Simulation summary

PBEsol+U run on NaFeO2 (Pna21) finished: optical dielectric constant = 4.30, frequency of the softest optical mode at the Brillouin-zone center = 97 cm⁻¹, highest phonon frequency at Γ with the non-analytical term correction = 719 cm⁻¹, average frequency of the IR-active modes = 310 cm⁻¹
DFT-r2SCAN run on tetragonal sodium lutetium fluoride (NaLuF4) (P4/nbm) finished: optical dielectric constant = 2.19, frequency of the softest optical mode at the Brillouin-zone center = 80 cm⁻¹, highest phonon frequency at Γ with the non-analytical term correction = 479 cm⁻¹
r²SCANh run on orthorhombic Ti3GeO8 (Cmmm) finished: optical dielectric constant = 5.73, frequency of the softest optical mode at the Brillouin-zone center = -92 cm⁻¹, highest phonon frequency at Γ with the non-analytical term correction = 836 cm⁻¹
r²SCAN+U run on rhombohedral titanium vanadium oxide (TiV2O7) (R-3) finished: optical dielectric constant = 4.75, frequency of the softest optical mode at the Brillouin-zone center = 23 cm⁻¹, highest phonon frequency at Γ with the non-analytical term correction = 1062 cm⁻¹, width of the negative-permittivity region between 770 and 1250 cm⁻¹ = 233 cm⁻¹
DFT-r2SCAN run on monoclinic Sc2Si4O11 (C2/c) finished: optical dielectric constant = 3.07, frequency of the softest optical mode at the Brillouin-zone center = 25 cm⁻¹, highest phonon frequency at Γ with the non-analytical term correction = 1217 cm⁻¹
DFT-r2SCAN run on BiB2S4 (P4/nnc) finished: optical dielectric constant = 7.14, frequency of the softest optical mode at the Brillouin-zone center = 48 cm⁻¹, highest phonon frequency at Γ with the non-analytical term correction = 799 cm⁻¹, wavenumber of the lowest infrared-active vibration = 88 cm⁻¹, zero-frequency birefringence = 1.05
DFT-r2SCAN run on trigonal lanthanum yttrium gallium oxide (La2YGa3O9) (P3c1) finished: optical dielectric constant = 4.51, frequency of the softest optical mode at the Brillouin-zone center = -14 cm⁻¹, highest phonon frequency at Γ with the non-analytical term correction = 721 cm⁻¹
DFT-HSE06 run on triclinic ordered CuBTe0.25Se1.75 (P1) finished: optical dielectric constant = 7.80, frequency of the softest optical mode at the Brillouin-zone center = 66 cm⁻¹, highest phonon frequency at Γ with the non-analytical term correction = 652 cm⁻¹
DFT-HSE06 run on hexagonal silver copper protactinium nitride (AgCuPa2N4) (P-6m2) finished: optical dielectric constant = 7.25, frequency of the softest optical mode at the Brillouin-zone center = 26 cm⁻¹, highest phonon frequency at Γ with the non-analytical term correction = 719 cm⁻¹
DFT-r2SCAN run on orthorhombic yttrium actinium oxide (YAcO3) (Pnma) finished: optical dielectric constant = 4.13, frequency of the softest optical mode at the Brillouin-zone center = 67 cm⁻¹, highest phonon frequency at Γ with the non-analytical term correction = 611 cm⁻¹, average frequency of the IR-active modes = 113 cm⁻¹
DFT-r2SCAN run on Sr2Nb2O7 (Cmc21) finished: optical dielectric constant = 4.36, frequency of the softest optical mode at the Brillouin-zone center = 50 cm⁻¹, highest phonon frequency at Γ with the non-analytical term correction = 867 cm⁻¹, average frequency of the IR-active modes = 93 cm⁻¹
DFT-r2SCAN run on ZnIn2GeN4 (I-42m) finished: optical dielectric constant = 7.02, frequency of the softest optical mode at the Brillouin-zone center = 141 cm⁻¹, highest phonon frequency at Γ with the non-analytical term correction = 715 cm⁻¹, average frequency of the IR-active modes = 403 cm⁻¹
r²SCANh run on β-Ga2Se3 (Cc) finished: optical dielectric constant = 6.56, frequency of the softest optical mode at the Brillouin-zone center = 56 cm⁻¹, highest phonon frequency at Γ with the non-analytical term correction = 304 cm⁻¹ [lab value: Ga2Se3 (phase not stated): electronic permittivity 8.9]
HSE06, on the structure from r²SCAN+U run on monoclinic chromium vanadium oxide (CrVO4) (C2/m) finished: optical dielectric constant = 5.60
r²SCANh run on BaTaO2N (Pmc21) finished: optical dielectric constant = 5.49, frequency of the softest optical mode at the Brillouin-zone center = 94 cm⁻¹, highest phonon frequency at Γ with the non-analytical term correction = 1005 cm⁻¹
DFT-HSE06 run on rhombohedral NbTiCdAgO6 (R3) finished: optical dielectric constant = 5.24, frequency of the softest optical mode at the Brillouin-zone center = 77 cm⁻¹, highest phonon frequency at Γ with the non-analytical term correction = 861 cm⁻¹
DFT-r2SCAN run on delafossite InAgO2 finished: optical dielectric constant = 5.08, frequency of the softest optical mode at the Brillouin-zone center = 81 cm⁻¹, highest phonon frequency at Γ with the non-analytical term correction = 641 cm⁻¹, average frequency of the IR-active modes = 389 cm⁻¹
HSE06, on the structure from r²SCAN+U run on manganotapiolite (Ta2MnO6) finished: optical dielectric constant = 4.80
DFT-r2SCAN run on rhombohedral rubidium niobium oxide (RbNbO3) (R3m) finished: optical dielectric constant = 4.68, frequency of the softest optical mode at the Brillouin-zone center = 164 cm⁻¹, highest phonon frequency at Γ with the non-analytical term correction = 780 cm⁻¹
DFT-r2SCAN run on triclinic Al2Mg3CaNa2S8 (P1) finished: optical dielectric constant = 3.67, frequency of the softest optical mode at the Brillouin-zone center = 70 cm⁻¹, highest phonon frequency at Γ with the non-analytical term correction = 493 cm⁻¹, average frequency of the IR-active modes = 263 cm⁻¹
DFT-r2SCAN run on orthorhombic calcium titanium oxide (Ca3Ti2O7) (Pbcn) finished: optical dielectric constant = 4.79, frequency of the softest optical mode at the Brillouin-zone center = 61 cm⁻¹, highest phonon frequency at Γ with the non-analytical term correction = 817 cm⁻¹, average frequency of the IR-active modes = 129 cm⁻¹
HSE06, on the structure from r²SCAN+U run on SrLaGd2Cu2TaO10 (P-1) finished: optical dielectric constant = 4.62